First-principles data

compound  space group  case  method  remark  result
Au3Mn  No. 139  (100) surface plane, 4.0 Å film  PBEsol  -  density of states within about 0.2 eV of the Fermi level 0.410 states/eV per atom; spin polarisation near the Fermi level -21.35 %; largest spin moment on one atom 4.229 μB
SrLa3Rh8  R3m  neutral La vacancy (next to 4 La and 12 Rh), 36-atom cell, from the pure elements  BEEF-vdW  doubtful: it includes the strain energy of another functional's geometry  formation energy 2.70 eV
La2PdRh2  -  (100) film, about 9 Å thick (on the ordered crystal's own axes), with Lu for the outermost La  vdW-DF-cx  -  work function 3.46 eV
AlZn  No. 129  (100) surface plane, 7.0 Å film  PBEsol  -  work function 3.98 eV
CrFe2Rh3  No. 65  -  PBEsol  doubtful  bulk modulus 215 GPa
MoS3SeTa  No. 8  -  rVV10  -  density of states within about 0.4 eV of the Fermi level 0.539 states/eV per atom
CMoNTi  No. 164  -  HISS+SOC  -  density of states within about 0.4 eV of the Fermi level 0.377 states/eV per atom
DyMn2Ge2  I4/mmm  (100) surface, 3.9 Å film  PBEsol  -  surface energy 1.80 J/m²
argutite (GeO2)  -  H replacing O, 1 in 16  HSE06  -  substitution energy 5.60 eV
Ag2BiIn5Ni2  No. 156  (11-20) surface plane, 9.0 Å film  HISS  doubtful: it includes the strain energy of another functional's geometry  surface energy 0.55 J/m²
Ag4Ba2Ge3Sn  No. 115  -  HSE12s  -  density of states within about 0.4 eV of the Fermi level 0.448 states/eV per atom
NbO3Sr  No. 167  -  MS-B86bl  doubtful  density of states within about 0.4 eV of the Fermi level 0.294 states/eV per atom